DFT results

In-Zn-O in the amorphous phase (In:Zn at. ratio 1:5), Zn atom (with a share of the trapped electrons; neighbours O at 1.95, 1.95 and 2.03 Å; nearest metal Zn at 2.69 Å; 2.57 Å from the defect) at interstitial H (charge -1; as a hydroxyl; nearest metals Zn at 2.4 Å, Zn at 2.6 Å, Zn at 2.7 Å, Zn at 2.9 Å and Zn at 3.0 Å)
functional: LAK ΔSCF on r2SCAN geometries
remark: not checked against measurements; a learned potential made the glass; it may ionize in a larger cell; metals trap two of the electrons, and in HSE06 such forms are almost never as stable as charge +1; without the cell's charged background, about 0.2 eV higher per unit of positive charge
core-level Zn 2p binding-energy shift (relative to its element's mean in the defect-free film): -0.42 eV

Ga-Zn-O in the amorphous phase (Ga:Zn at. ratio 1:5), Zn atom (neighbours O at 1.91, 1.98, 2.01 and 2.10 Å; nearest metal Zn at 2.71 Å; 2.88 Å from the defect) at interstitial H (charge +1; as a hydroxyl; nearest metals Zn at 2.4 Å, Zn at 2.5 Å, Zn at 2.5 Å, Zn at 2.6 Å and Zn at 2.8 Å)
functional: r2SCAN ΔSCF
remark: not checked against measurements; a learned potential made the glass; includes a lasting rearrangement of the glass; without the cell's charged background, about 0.2 eV higher per unit of positive charge
core-level Zn 2p binding-energy shift (relative to its element's mean in the defect-free film): 0.16 eV

Ga-Zn-O in the amorphous phase (Ga:Zn at. ratio 1:1), Zn atom (with a share of the trapped electrons; neighbours O at 1.94 and 1.98 Å; nearest metal Zn at 2.58 Å; 2.56 Å from the defect) at an O vacancy holding one H (charge -1; as H on metal; the missing O was bonded to 1 Ga and 3 Zn; nearest metals Ga at 1.8 Å, Zn at 2.6 Å, Zn at 2.6 Å, Zn at 2.7 Å and Ga at 2.8 Å)
functional: HSE06 ΔSCF on r2SCAN geometries
remark: not checked against measurements; a learned potential made the glass; metals trap two of the electrons; includes a lasting rearrangement of the glass; without the cell's charged background, about 0.2 eV higher per unit of positive charge
core-level Zn 2p binding-energy shift (relative to its element's mean in the defect-free film): 0.59 eV

In-Zn-O in the amorphous phase (In:Zn at. ratio 1:2), metal with a share of the trapped electrons at an O vacancy holding one H (charge -1; with two electrons trapped on metals)
functional: HSE06 ΔSCF on r2SCAN geometries
remark: not checked against measurements; a learned potential made the glass; without the cell's charged background, about 0.2 eV higher per unit of positive charge; most sites may ionize in a larger cell; some sites include a lasting rearrangement of the glass; most sites are probably less stable than at charge +1
core-level Zn 2p binding-energy shift (relative to its element's mean in the defect-free film, lowest of 19 sites where that is Zn): -0.53 eV
core-level Zn 2p binding-energy shift (relative to its element's mean in the defect-free film, highest of 19 sites where that is Zn): 0.77 eV
core-level Zn 2p binding-energy shift (relative to its element's mean in the defect-free film, mean over the 4 sites where it's bonded to 2 O): -0.03 eV
core-level Zn 2p binding-energy shift (relative to its element's mean in the defect-free film, mean over the 15 sites where it's bonded to 3 O): -0.08 eV